Calculated properties

r2SCAN+rVV10 gives hydroxylated rutile SnO₂(110) with 4.7 terminal and 4.7 bridging OH per nm², after replacement of 0.8 OH per nm² by Br (1.29 nm² cell) (remark: sensitive to the slab's thickness) a Q_Bader (mean) of added Br bound to 1 Sn of -0.55 e and a mean Br-Sn bond distance for added Br coordinated to 1 Sn of 2.587 Å.

PBEsol (partly with r2SCAN force constants) + T-matrix and Boltzmann transport gives Be replacing In in cubic In₂O₃ (C2-symmetric In site, charge +3, Be relaxed off the site, no free-carrier scattering, 1e20 defects/cm³) (remark: the same calculation in r2SCAN missed its lab check on dopants that give free carriers) an average defect scattering rate of 0.5 THz phonons from mass contrast alone of 0.014 ns⁻¹, an average defect scattering rate of 1 THz phonons from mass contrast alone of 0.21 ns⁻¹, an average defect scattering rate of 1.5 THz phonons from mass contrast alone of 0.95 ns⁻¹, an average defect scattering rate of 2 THz phonons from mass contrast alone of 2.7 ns⁻¹, an average defect scattering rate of 3 THz phonons from mass contrast alone of 11 ns⁻¹ and an average defect scattering rate of 4 THz phonons from mass contrast alone of 34 ns⁻¹.